Crystal; Case; Theory; Remark; Lowest segregation energy, referenced to a substitutional site in bulk RhAl (negative values favour segregation) [eV]
substitutional Mn at the Rh site of the Σ5 (310)[001] symmetric tilt grain boundary in CsCl-type RhAl; one solute atom per 0.84 nm²; r²SCAN; not checked against measurements; -0.81